Calculated properties

PBEsol+D3(BJ) predicts that tetragonal ordered AlSb0.5As0.5 (space group P-421m, No. 113) (2 + 2 superlattice) has a hole mass (harmonic mean over directions) of 0.401 m_e and a median energy of the optical transitions of 3.855 eV.